{"formula": "CeOCl2", "sg": "P63/mmc", "xc": "HSE06+D3", "calculated band gap [eV]": 2.58}
{"formula": "La2Ti5O13", "sg": "C2", "xc": "HSE06", "calculated band gap [eV]": 3.44}